Computed values

r2SCAN+rVV10 run on Cs2NaSc3Hf2S10 [Cm] (remark: without LO-TO splitting) finished: maximum zone-center phonon frequency (no LO-TO splitting) = 346 cm^-1
r2SCAN meta-GGA run on Ca2YOF5 [Imm2] finished: mass density = 3.88 g cm⁻³, cohesive energy per atom = 5.92 eV per atom
HSE06 hybrid DFT run on Ca₂Ge₃Te₅ [No. 8] finished: calculated energy gap = 1.2 eV
HSE06 hybrid DFT run on Sr(N₃)₂ [No. 68] finished: calculated energy gap = 4.5 eV
r2SCAN+rVV10 run on RbCdVSe4 [I-4] (remark: without LO-TO splitting) finished: maximum zone-center phonon frequency (no LO-TO splitting) = 365 cm^-1
r2SCAN meta-GGA run on LiLaC [No. 131] finished: volume per atom = 19 Å^3/atom
HSE06 hybrid DFT run on ZnSbAs [No. 24] finished: volume per atom = 24 Å^3/atom
r2SCAN meta-GGA run on ScMnFe₄ [No. 216] finished: mass density = 6.39 g cm⁻³, cohesive energy per atom = 4.33 eV per atom, DOS(E_F) = 1.285 per eV per atom